Simulation summary

Formula & Space group & Case & Theory & Remark & Result \\
\hline
diamond (C) & - & Ni substitutional, net charge +2 per defect, number density 1 x 10^20/cm^3, scattering by free charge carriers excluded & PBEsol (partly with r2SCAN force constants) + T-matrix and Boltzmann transport & the same calculation in r2SCAN missed its lab check on dopants that give free carriers; from a small supercell, whose images affect the defect strongly & mean phonon-defect scattering rate from the force-constant change alone (4 THz) 0.31 ns⁻¹; mean phonon-defect scattering rate from the force-constant change alone (6 THz) 1.7 ns⁻¹; mean phonon-defect scattering rate from the force-constant change alone (8 THz) 6.9 ns⁻¹; mean phonon-defect scattering rate from the force-constant change alone (12 THz) 220 ns⁻¹; mean phonon-defect scattering rate from the force-constant change alone (16 THz) 120 ns⁻¹; mean phonon-defect scattering rate from the force-constant change alone (24 THz) 96 ns⁻¹ \\
β-Si$_{3}$N$_{4}$ & P6$_{3}$/m & As-for-N substitution, Wyckoff 6h N site, charge state -2, off-centre As, phonon–carrier scattering neglected, n$_{d}$ = 1×10²⁰ cm⁻³ & PBEsol (partly with r2SCAN force constants) + T-matrix and Boltzmann transport & the same calculation in r2SCAN missed its lab check on dopants that give free carriers; the defect's scattering is probably a little low; this method makes the pure crystal's conductivity far too high & mean phonon-defect scattering rate from the force-constant change alone (2 THz) 1.3 ns⁻¹; mean phonon-defect scattering rate from the force-constant change alone (3 THz) 10 ns⁻¹; mean phonon-defect scattering rate from the force-constant change alone (4 THz) 28 ns⁻¹; mean phonon-defect scattering rate from the force-constant change alone (6 THz) 200 ns⁻¹; mean phonon-defect scattering rate from the force-constant change alone (8 THz) 230 ns⁻¹; mean phonon-defect scattering rate from the force-constant change alone (12 THz) 200 ns⁻¹ \\
4H-SiC & P6$_{3}$mc & W-for-C substitution, 4H, hexagonal C site, q=+3, 1 unpaired e⁻, W in a vacancy–interstitial-like position, 1·10²⁰ defects per cm³, free-carrier scattering neglected & HSE06 (partly with r2SCAN force constants) + T-matrix and Boltzmann transport & the same calculation in r2SCAN missed its lab check on dopants that give free carriers; the defect's scattering is probably a little low; leaves out scattering by the defect's spin or reorientation; from a small supercell, whose images affect the defect strongly & mean phonon-defect scattering rate from the force-constant change alone (2 THz) 0.77 ns⁻¹; mean phonon-defect scattering rate from the force-constant change alone (3 THz) 6.6 ns⁻¹; mean phonon-defect scattering rate from the force-constant change alone (4 THz) 110 ns⁻¹; mean phonon-defect scattering rate from the force-constant change alone (6 THz) 71 ns⁻¹; mean phonon-defect scattering rate from the force-constant change alone (8 THz) 200 ns⁻¹; mean phonon-defect scattering rate from the force-constant change alone (12 THz) 220 ns⁻¹ \\
sphalerite ZnTe & - & Sb-for-Te substitution, net charge -1 per defect, number density 1 x 10^20/cm^3, scattering by free charge carriers excluded & HSE06 (partly with r2SCAN force constants) + T-matrix and Boltzmann transport & the same calculation in r2SCAN missed its lab check on dopants that give free carriers; the defect's scattering is probably a little low; the change in the bonds probably reaches beyond the atoms calculated & mean phonon-defect scattering rate from the force-constant change alone (0.5 THz) 0.0047 ns⁻¹; mean phonon-defect scattering rate from the force-constant change alone (1 THz) 0.28 ns⁻¹; mean phonon-defect scattering rate from the force-constant change alone (1.5 THz) 9.6 ns⁻¹; mean phonon-defect scattering rate from the force-constant change alone (2 THz) 7.3 ns⁻¹ \\
hexagonal GaN & - & B-for-N substitution, defect charge -1, spin moment 1 μ$_{B}$, 1×10²⁰ defects per cm³, phonon-electron scattering not included & PBEsol (partly with r2SCAN force constants) + T-matrix and Boltzmann transport & the same calculation in r2SCAN missed its lab check on dopants that give free carriers; the defect's scattering is probably a little low; leaves out scattering by the defect's spin or reorientation; the change in the bonds probably reaches beyond the atoms calculated; from a small supercell, whose images affect the defect strongly & mean phonon-defect scattering rate from the force-constant change alone (1 THz) 0.47 ns⁻¹; mean phonon-defect scattering rate from the force-constant change alone (1.5 THz) 2.6 ns⁻¹; mean phonon-defect scattering rate from the force-constant change alone (2 THz) 9.8 ns⁻¹; mean phonon-defect scattering rate from the force-constant change alone (3 THz) 66 ns⁻¹; mean phonon-defect scattering rate from the force-constant change alone (4 THz) 71 ns⁻¹; mean phonon-defect scattering rate from the force-constant change alone (6 THz) 43 ns⁻¹ \\
zincblende BP & - & Mo-for-B substitution, charge state q = 0, spin S = 1/2, defect density 1×10²⁰ cm⁻³ & HSE06 (partly with r2SCAN force constants) + T-matrix and Boltzmann transport & the same calculation in r2SCAN missed its lab check; leaves out scattering by the defect's spin or reorientation; rough, as its electronic state depends on the k-points; the force constants are rough & mean phonon-defect scattering rate from the force-constant change alone (1.5 THz) 0.14 ns⁻¹; mean phonon-defect scattering rate from the force-constant change alone (2 THz) 0.46 ns⁻¹; mean phonon-defect scattering rate from the force-constant change alone (3 THz) 2.5 ns⁻¹; mean phonon-defect scattering rate from the force-constant change alone (4 THz) 9.3 ns⁻¹; mean phonon-defect scattering rate from the force-constant change alone (6 THz) 220 ns⁻¹; mean phonon-defect scattering rate from the force-constant change alone (8 THz) 170 ns⁻¹ \\
monoclinic Ga$_{2}$O$_{3}$ & - & vanadium-for-Ga substitution, octahedral Ga site, +2 charge state, free-carrier scattering neglected, defect concentration 1×10²⁰ cm⁻³ & PBEsol (partly with r2SCAN force constants) + T-matrix and Boltzmann transport & the same calculation in r2SCAN missed its lab check on dopants that give free carriers; the defect's scattering is probably a little low; the change in the bonds probably reaches beyond the atoms calculated & mean phonon-defect scattering rate from the force-constant change alone (1.5 THz) 6.3 ns⁻¹; mean phonon-defect scattering rate from the force-constant change alone (2 THz) 33 ns⁻¹; mean phonon-defect scattering rate from the force-constant change alone (3 THz) 130 ns⁻¹; mean phonon-defect scattering rate from the force-constant change alone (4 THz) 83 ns⁻¹; mean phonon-defect scattering rate from the force-constant change alone (6 THz) 74 ns⁻¹ \\
diamond-cubic Ge & Fd-3m & Ir on Ge's site, charge -1, no free-carrier scattering, 1e20 defects/cm³ & PBEsol (partly with r2SCAN force constants) + T-matrix and Boltzmann transport & the same calculation in r2SCAN missed its lab check on dopants that give free carriers; rough, as its electronic state depends on the k-points; the host's gap nearly or wholly closes in this functional; the force constants are rough; sensitive to a small gap between the defect's levels & mean phonon-defect scattering rate from the force-constant change alone (0.5 THz) 6.0 ns⁻¹; mean phonon-defect scattering rate from the force-constant change alone (1 THz) 76 ns⁻¹; mean phonon-defect scattering rate from the force-constant change alone (1.5 THz) 24 ns⁻¹; mean phonon-defect scattering rate from the force-constant change alone (2 THz) 59 ns⁻¹; mean phonon-defect scattering rate from the force-constant change alone (3 THz) 58 ns⁻¹; mean phonon-defect scattering rate from the force-constant change alone (4 THz) 8.2 ns⁻¹ \\